First-principles data

compound, space group, system, functional, remark, result
gadolinium copper germanide GdCuGe, "P63/mmc, hexagonal", -, r2SCAN meta-GGA, -, elastic constant C13 64.39 GPa; elastic constant C33 103.2 GPa; elastic constant C44 57.51 GPa; largest spin moment on one atom 7.106 μB; Poisson's ratio (Hill average) 0.249; longitudinal speed of sound in a polycrystal 4.493 km/s
PtAu, Cmmm, -, r2SCAN+SOC, -, density of states within about 0.2 eV of the Fermi level 0.539 states/eV per atom; mean Fermi velocity 6.650 10⁵ m/s
In3As2Sb, "P-3m1, trigonal", "neutral antisite As on the In sublattice (AsIn) (next to 6 As), 24 atoms per supercell, pure elements as reference", r2SCAN meta-GGA, doubtful: it includes the strain energy of another functional's geometry, formation energy 0.78 eV
B7N4P3, Cm, "sheet, 1 layer", r2SCAN+D3(BJ), -, cleavage energy 0.35 J/m2